Simulation summary

InGaZnO₄ (amorphous, quench rate = 270 K/ps), In atom (with a share of the trapped electrons; neighbours O at 2.07, 2.09 and 2.21 Å; nearest metal Zn at 2.63 Å; 1.83 Å from the defect) at an O vacancy holding one H (charge -1; as H on metal; the missing O was bonded to 2 In, 1 Ga and 1 Zn; nearest metals Zn at 1.8 Å, In at 1.8 Å, Ga at 1.9 Å, In at 2.7 Å and Ga at 3.3 Å) / r²SCAN ΔSCF (remark: not checked against measurements; a learned potential made the glass; it may ionize in a larger cell; metals trap two of the electrons, and in HSE06 such forms are almost never as stable as charge +1; includes a lasting rearrangement of the glass; without the cell's charged background, about 0.2 eV higher per unit of positive charge) / core-level In 3d binding-energy shift (relative to its element's mean in the defect-free film) -0.92 eV